DFT results

Compound & Case & Method & Remark & Result \\
\hline
amorphous phase of InGaZnO4 (3 K/ps quench) & Zn atom (bonded to 4 O; 2.91 Å from the defect) (the lower in shift of 2 such) at an O vacancy with one H 3.6 Å away (charge -1; as H on metal; the missing O was bonded to 2 In and 1 Zn; the metals nearest to the vacant site are Zn at 1.4 Å, Ga at 1.5 Å, In at 2.4 Å, Zn at 2.9 Å and Zn at 3.5 Å) & r²SCAN & not checked against measurements; a learned potential made the glass; metals trap two of the electrons, and in HSE06 such forms are almost never as stable as charge +1; without the cell's charged background, about 0.2 eV higher per unit of positive charge; with the core hole its sign may differ & Zn 1s binding energy shift in the initial-state approximation, relative to the Zn mean in the pristine film 0.33 eV; initial-state zinc 1s core-electron binding energy minus that of the same atom without the defect 0.26 eV \\
fully passivated Si(100)-2×1 with one OH on each dimer atom along one side of the row and one H on each along the other & band of the antisymmetric Mo-O stretch of O bonded to Mo (one mode per cell) at the reacting site before the step O-H* + O-MoO2Cl* → (O)2MoO2* + HCl (earlier: MoO2Cl2 binds at O-H and loses Cl as HCl), 1.2 nm² supercell & rev-vdW-DF2 & - & average length of the stretching bonds 1.713 angstrom \\
Ni(acac)2 adsorbed on Al/Ni-terminated NiAl(110) precovered with 1.8 CH3CH(CH2)CH3 per nm² & 1.64 nm² cell, acac: acetylacetonate & rev-vdW-DF2 & this method missed its lab check on clean surfaces & adsorption energy E_ads (negative = bound) -1.94 eV; E_ads − E_ads(clean surface), positive if weaker -0.17 eV \\
V–O bond cleavage in VO(OH)2-OVO(OH)2 (a cluster model of V2O5) by HF in aqueous solution & 3 additional explicit waters, etchant concentration 1 mol/L, via initial coordination of the entering group to the metal & LC-ωPBE-D3(BJ)/SMD//B3LYP-D4 & this method missed its lab check; the change with temperature is unreliable; the metal has fewer neighbors than in many solids, so may react far more easily than its film; the metal may hold too few waters; ωB97M-V's barriers on metals are below measured ones; forms with a further bridge, which can be much lower, were left out & log10 k (Eyring, per bond, k in s⁻¹, 80 °C, 1 M etchant) 4.8 \\